| Crystal | Space group | Method | Average DOS within approximately ±0.4 eV of the Fermi level [states/eV per atom] |
|---|---|---|---|
| Zr5HfC5 | P-1 | HISS | 0.235 |